DFT results

| Formula | Space group | Case | measured | Theory | Remark | Result |
|---|---|---|---|---|---|---|
| Au5Ag7 | Pmm2, no. 25 | neutral Au interstitial (Au_i), 36-site supercell, μ_Ag at the Ag-rich limit | - | r2SCAN+SOC | doubtful: it includes the strain energy of another functional's geometry | ΔE_f 3.36 eV |
| TaMoAs2 | P-3m1, no. 164 | - | - | HSE06 hybrid DFT | - | mean density of states in a window of roughly ±0.2 eV centred on E_F 0.355 states/eV per atom; mean Fermi velocity ⟨v_F⟩ 5.367 10⁵ m/s |
| GeSiN2O | Pc, no. 7 | Cl dopant on an O site (ClO) (next to 1 Ge and 1 Si), 1-in-8 replacement | - | DD-r2SCANH | doubtful | calculated largest eigenvalue gap in the neighborhood of the Fermi level 2.842 eV |
| Se | Pm-3m | (111) surface, 9.7 Å film | Se (amorphous): electron affinity = 4.3 eV | HSE06 hybrid DFT | - | CBM depth below vacuum 6.13 eV |
| Sr2Ag3ZnAl4 | P-4m2, no. 115 | - | - | r2SCAN meta-GGA | - | mean density of states in a window of roughly ±0.4 eV centred on E_F 0.441 states/eV per atom |
| In6Ga2Bi | C2/m, no. 12 | - | - | DFT (PBEsol) | - | lowest zone-center optical phonon frequency (negative if imaginary) 22.91 cm⁻¹ |
| HfMoN2 | P-6m2, no. 187 | - | - | PET-MAD-S 1.6 (machine-learned potential) | - | bulk modulus B_0 204 GPa |
| Mo2Al | P-3m1 | (10-11) surface, 4.4 Å film | - | v2-sregTM | - | mean density of states in a window of roughly ±0.2 eV centred on E_F 0.900 states/eV per atom |
| WRu2Ni | P4/mmm, no. 123 | Co dopant on a Ni site (CoNi), 1-in-8 replacement | - | BEEF-vdW | - | mean density of states in a window of roughly ±0.4 eV centred on E_F 0.716 states/eV per atom |
| TaPt5 (010) | Cmmm, no. 65 | 11.8-Å-thick slab | - | r2SCAN+SOC | doubtful: it includes the strain energy of another functional's geometry | surface energy γ 1.72 J/m2 |
| Sc4Ni8Pt8ZnAu3 | Fmm2, no. 42 | - | - | PET-OMat-S (machine-learned potential) | - | formation enthalpy -0.57 eV per atom |
| UAsTe | P4/nmm | (100) surface, 4.1 Å film | - | r2SCAN meta-GGA | doubtful: the cell isn't fully relaxed | surface energy γ 0.63 J/m2 |
| Hf4CN | I41md | (100) surface, 11.3 Å film | - | r2SCAN meta-GGA | - | mean density of states in a window of roughly ±0.2 eV centred on E_F 0.584 states/eV per atom |
| Rh2Ga5 | C2/c, no. 15 | - | - | DFT (PBEsol) | - | lowest zone-center optical phonon frequency (negative if imaginary) 59.79 cm⁻¹ |
| FeRhAl2 (110) | P4/mmm, no. 123 | 8.2-Å-thick slab | - | DFT (PBEsol) | - | workfunction 4.84 eV |
| CsCd4P3 | P4/mmm, no. 123 | neutral Cd interstitial (Cd_i), vs. pure elements, 32 atoms/cell | - | PET-OMat-S (machine-learned potential) | - | ΔE_f 1.75 eV |
| NbMo2 (110) | I4/mmm, no. 139 | 13.4-Å-thick slab | - | DFT (PBEsol) | - | surface energy γ 2.95 J/m2 |
| RhPdNiAl (110) | F-43m, no. 216 | 4.2-Å-thick slab | - | r2SCAN meta-GGA | doubtful: it includes the strain energy of another functional's geometry | surface energy γ 1.83 J/m2 |
| Cu2Ga4P2Se3S | C2, no. 5 | - | - | PET-OMAD-S (machine-learned potential) | - | atomic volume 20.4 A^3/atom |
| Y2Au4ZnGa3 | C222, no. 21 | Pd dopant on an Au site (PdAu) (site 2 of 3), 1-in-12 replacement | - | DFT (PBEsol) | - | mean density of states in a window of roughly ±0.4 eV centred on E_F 0.486 states/eV per atom |
| La3PAs2 (010) | Immm, no. 71 | 12.1-Å-thick slab | - | HSE06 hybrid DFT | doubtful: this k-mesh is coarse for a metal | valence band maximum below the vacuum level 3.90 eV |
| YF3 | P-3c1 | neutral Li interstitial, 24-atom cell, F-rich | - | rSCAN | doubtful: it includes the strain energy of another functional's geometry | ΔE_f 2.44 eV |
| VB2 | - | (10-11) film, about 8 Å thick | - | rVV10 | - | workfunction 4.82 eV |
| CsUCuS3 | Cmcm | - | - | DFT (PBEsol) | - | mean density of states in a window of roughly ±0.4 eV centred on E_F 0.966 states/eV per atom; degree of spin polarisation around E_F 96.79 %; largest on-site spin moment 1.766 μB |
| TiWN (110) | I4_1md, no. 109 | 7.4-Å-thick slab | - | r2SCAN+SOC | - | surface energy γ 3.06 J/m2 |
| Cd2HgSe3 | Cm, no. 8 | neutral Se interstitial (Se_i), vs. pure elements, 30 atoms/cell | - | DFT (PBEsol) | doubtful: it relaxed to a cell whose proportions differ from the given one's by over 8% | ΔE_f 1.37 eV |
| MoPt2Si2Ge | - | (010) surface slab, ~9 Å thick, indexed on the ordered crystal's axes, outermost Si replaced by Ni | - | r2SCAN meta-GGA | - | calculated energy gap 0.00 eV |
| NbMoAlC | P6_3mc, no. 186 | neutral Al vacancy (VAl), vs. pure elements, 32 atoms/cell | - | HSE06 hybrid DFT | doubtful: it includes the strain energy of another functional's geometry | ΔE_f 2.78 eV |
| kotulskite (palladium monotelluride) | - | Ta dopant on a Pd site (TaPd), 1-in-16 replacement | - | HSE06 hybrid DFT | - | mean density of states in a window of roughly ±0.4 eV centred on E_F 0.474 states/eV per atom |
| Sr2AgGa3Ge4 | P-4m2, no. 115 | neutral Ga vacancy (VGa) (5-fold site), vs. pure elements, 30 atoms/cell | - | HSE06 hybrid DFT | doubtful: it includes the strain energy of another functional's geometry | ΔE_f 0.64 eV |
| Cu2HgSiSeTe3 | Cm | - | - | HISS+SOC | - | calculated largest eigenvalue gap in the neighborhood of the Fermi level 0.975 eV; calculated occupied-unoccupied gap 0.975 eV |
| Heusler HfPd2Sn | Fm-3m, no. 225 | - | - | optB86b-vdW | doubtful: it includes the strain energy of another functional's geometry | formation enthalpy -0.72 eV per atom |